At the HSE level, an indium-for-cadmium substitution in Cd3SiO5 (space group No. 129) (direct coordinates 0.25 0.25 0.46, Wyckoff symbol 2c) (remark: further charges may be stable) shows a trap level E_t − E_v (1+/0) of 2.50 eV and a trap depth E_c − E_t (1+/0) of 0.02 eV.

According to DD-RSH-CAM, a phosphorus-for-silicon substitution in ordered MgGe0.5Si0.5N2 (space group No. 31) has a trap level E_t − E_v (1+/1-) of 4.16 eV and a trap depth E_c − E_t (1+/1-) of 0.65 eV.

According to r2SCAN with HSE06 band edges, Se vacancy in LaSeF (space group P63/mmc) (remark: further charges may be stable) has a trap level E_t − E_v (2+/1+) of 2.30 eV and a trap depth E_c − E_t (2+/1+) of 0.33 eV.

According to r2SCAN with HSE06 band edges, C on Sb's site in Ga2SbP (space group I-42d) has a trap level E_t − E_v (0/1-) of 0.03 eV and a trap depth E_c − E_t (0/1-) of 1.57 eV.